V3GaO8 (Cm) by PBEsol -> ΔH_f -2.3 eV/atom
Pb4SSeTe2 (C2/m) by r²SCAN -> min. internuclear distance 3.031 Å
Mn3Al9Ga (Cc), pair in the far arrangement by PET-OMat-S (machine-learned potential) -> E_int of the pair (< 0 for attraction) 0.009 eV
Sn2Ge2STe3 (R3m), neutral Ge vacancy (next to 3 S and 3 Te), 32-atom cell by HSE06 -> theoretical largest gap near E_F 0.640 eV, theoretical occupied-unoccupied gap 0.000 eV
Zr5NbC5 (C2/m) by r²SCAN -> mean bond length at the C site for 6-fold coordination 2.321 Å
Y2SSeH2 (P-3m1), (11-20) facet, t_film = 5.6 Å by r2SCAN+rVV10 -> surface energy per unit area 1.3 J/m^2
Mg4CdBeS3Te3 (Cm) by PBEsol -> effective mass of electrons 0.22 m_e
HfNbO4 (P-42_1m), neutral O monovacancy (VO) (next to 2 Hf and 1 Nb), 24-atom host supercell by HISS+SOC (remark: doubtful: the run may have ended in a false, metastable or unconverged electronic or spin state) -> electronic density of states near the Fermi level (within about 0.4 eV) 0.255 states/eV per atom